Calculations on HgZn4Se2STe2 (space group R3m) with r²SCAN+SOC (remark: doubtful: it includes the strain energy of another functional's geometry) yield an E_mix (ref. HgZn4Se3Te2 and HgZn4S3Te2, both R3m) of 3.437 meV atom⁻¹.
With PET-OMAD-S (machine-learned potential), we obtain for Hg2Zn8SeS5Te4 (space group R3m) (remark: doubtful: the cell and its end members may not have kept one structure) an E_mix (ref. HgZn4Se3Te2 and HgZn4S3Te2, both R3m) of 2.820 meV atom⁻¹.